Calculated properties

HSE run on bixbyite In2O3 [No. 206], oxygen vacancy defect (remark: at or just beyond a band edge in HSE06) finished: trap level Et − Ev (+1/0) = 2.70 eV, trap depth Ec − Et (+1/0) = -0.09 eV